Simulation summary

- (100) LiF, ligand transfer F* + SiCl4 → Cl* + SiFCl3, which hands Cl to a top Li atom (originally bonded to 5 F), 1.18 nm² slab cell: transition-state theory on RPBE//r2SCAN+rVV10 (remark: r2SCAN+rVV10 missed its lab check on barriers; a higher saddle may lie on the way; a lower path may exist; the saddle covers only a later part of the step) log10 of the rate of crossing the barrier in s⁻¹ (from the gas at 1 Torr, per free site, 150 °C) -15.7, log10 of the rate of crossing the barrier in s⁻¹ (from the gas at 1 Torr, per free site, 250 °C) -12.4, log10 of the rate of crossing the barrier in s⁻¹ (from the gas at 1 Torr, per free site, 350 °C) -10.2
- pseudomorphic Si₀.₅Ge₀.₅ layer on the Si(001) substrate, Ge atom (bonded to 3 Si at 2.38 to 2.42 Å and 1 Ge at 2.43 Å; 3.8 Å from the defect's centre; 0.7 Å into the Si0.5Ge0.5 from the interface) at a Ge vacancy (charge -1; spin moment 1 μB; 3.5 Å into the Si0.5Ge0.5 from the interface) in a stack: r2SCAN ΔSCF on HSE06 geometries (remark: atoms' shifts narrowly missed their lab check; one small model of the interface; the mean of any spin-split line) core-level Ge 2p binding-energy shift (relative to the same atom without the defect) -0.33 eV
- Mo₃Si (trimolybdenum silicide) [Pm3̄n], suspended 0.78 nm diameter [100]-oriented nanowire, 16 atoms/cell, cell formula Mo₁₂Si₄, 300 K, I ∥ wire axis: PBEsol on rescaled r2SCAN geometries (remark: not checked against measurements) ballistic conductance (Fermi level shifted by -0.2 eV) 7.49 G₀, ballistic conductance (Fermi level shifted by -0.1 eV) 6.52 G₀, ballistic conductance (Fermi level shifted by +0.1 eV) 5.30 G₀, ballistic conductance (Fermi level shifted by +0.2 eV) 5.58 G₀
- an N vacancy with added F near the interface of Si3N4 on Si(001), 2.1 Å into the amorphous Si3N4 from interface 1: HSE06 (remark: one site in one model; one charge is only metastable; includes a wider rearrangement of the stack; the defect moves or rebonds away from this site; this method missed its lab check) transition level above valence band of Si (0/-1) 2.54 eV, transition level above valence band of Si (0/-2) 2.40 eV
- wet-etch step in which aqueous HF₂⁻ breaks the Ge-O bond of the GeO₂ cluster model Ge(OGeH₃)₂(OH)-OGeH₃, 3 additional explicit H₂O, etchant at 1 mol L⁻¹, associative reaction path: ωB97M-V/C-PCM//B3LYP-D4 (remark: this method missed its lab check; the change with temperature is unreliable) log10 of the Eyring rate per bond in s⁻¹ (80 °C, 1 mol/L of etchant) 6.2
- Ni2Al3 [P-3m1], free-standing 0.47 nm diameter [10-10] nanowire, 9 atoms per repeat, as Al5Ni4, 300 K, current along the wire: PBEsol on rescaled r2SCAN geometries (remark: not checked against measurements; partly reconstructed from the ideal cut; functionals differ widely on its moments; its moments gain little, and may vanish with more k-points) ballistic conductance (Fermi level shifted by -0.2 eV) 2.06 G₀, ballistic conductance (Fermi level shifted by -0.1 eV) 2.67 G₀, ballistic conductance (Fermi level shifted by +0.1 eV) 2.36 G₀, ballistic conductance (Fermi level shifted by +0.2 eV) 2.08 G₀
- amorphous In-Ga-Zn oxide (In:Ga:Zn = 1:1:2), O atom (neighbours Ga at 1.81 Å (which has 4 O), Zn at 1.95 Å (4 O), In at 2.06 Å (4 O); 2.77 Å from the defect) at an O vacancy with one H 3.1 Å away (charge 0; as H on metal; the missing O was bonded to 2 Ga and 1 Zn; the metals nearest to the vacant site are In at 1.9 Å, Zn at 2.2 Å, Ga at 2.7 Å, In at 3.0 Å and Ga at 3.1 Å): r2SCAN (remark: not checked against measurements; a learned potential made the glass; it may ionize in a larger cell; this form is never the stable one in HSE06) isotropic ¹⁷O hyperfine coupling -68.1 MHz, principal ¹⁷O hyperfine value (smallest in size) -54.3 MHz, principal ¹⁷O hyperfine value (middle in size) -54.5 MHz, principal ¹⁷O hyperfine value (largest in size) -95.5 MHz
- OsSi (osmium monosilicide) [Pm3̄m], freestanding 1.1-nm-thick (111)-oriented thin film, conduction along [12̄1] at 300 K, 13 layers of atoms, each face ending in silicon: PBEsol + non-self-consistent spin-orbit coupling on rescaled r2SCAN geometries (remark: not checked against measurements) ballistic conductance per width (Fermi level shifted by -0.2 eV) 8.93 G₀/nm, ballistic conductance per width (Fermi level shifted by -0.1 eV) 9.16 G₀/nm, ballistic conductance per width (Fermi level shifted by +0.1 eV) 6.36 G₀/nm, ballistic conductance per width (Fermi level shifted by +0.2 eV) 5.69 G₀/nm